Calculated properties

SCAN+rVV10 gives trigonal HfZrSi₂C₄ [P3m1] an onset of strong absorption (10 per μm) of 1.226 eV, a reflectance at 589 nm of 27.69 %, a refractive index at 589 nm of 2.832, an extinction coefficient at 589 nm of 0.991, a refractive index at 193 nm of 2.682 and an extinction coefficient at 193 nm of 2.052.
DFT-PBEsol gives a tetragonal MgGa₂Al₂(100) slab [I4/mmm] (6.2 Å film) a density of states within about 0.2 eV of the Fermi level of 0.400 states/eV per atom.
HSE12s predicts that a neutral Te antisite on the Pb site (Te_Pb) (site 2 of 4) in trigonal Pb₂SnS₂Te [P3m1] (36-atom cell) has a calculated widest gap near the Fermi level of 0.581 eV and a calculated gap between filled and empty levels of 0.581 eV.
optB88-vdW gives an atomically thin sheet of trigonal PtSSe [P-3m1] (4 layers) an electron affinity of 5.22 eV.
DFT-PBEsol gives a monoclinic ScBiO₃(001) slab [P2₁/c] (3.8 Å film) an ionization potential of 6.03 eV.
rev-vdW-DF2 gives monoclinic As₃SbSe₂Te₄ [Cm] (remark: doubtful: the cell's symmetry or starting geometry may have kept it from a lower structure) a volume of 27.3 Å³ per atom.
DFT-HSE06 predicts that orthorhombic CuCoTiSe₄ [Imma] has a volume of 19.5 Å³ per atom.
DFT-r2SCAN gives monoclinic Co₃SiGe [Cm] a density of states within about 0.4 eV of the Fermi level of 0.443 states/eV per atom and an energy of mixing from Co3Si2 and Co3Ge2 in the P-3m1 structure of 16.18 meV/atom.
MACE-MPA-0 (machine-learned potential) gives a tetragonal Hf₄MoGe₃(100) slab [I4/mcm] (10.4 Å film) a surface energy of 1.80 J/m².
r2SCAN+D3(BJ) predicts that Se substituting for O (site 1 of 2) in MoO2 [R3m] (1 in 24) has a lattice constant a of 2.824 Å, a lattice constant c of 15.77 Å, a mean distance from the doped site to its 3 nearest neighbours of 2.460 Å and a change in volume per atom of 7.703 %.
DFT (LDA) gives Mo on the In site (Mo_In) (site 2 of 2) in epsilon-indium monoselenide (1 in 16) (remark: doubtful: the moment doesn't fit the electron count, so bands are partly filled on this k-mesh) a net spin moment of the cell of 1.144 μB and a largest spin moment on one atom of 0.852 μB.
DFT-HSE06 gives the (11-20) surface of Hf3TiBi2P2 [P3m1] (9.4 Å film) a calculated band gap of 0.00 eV.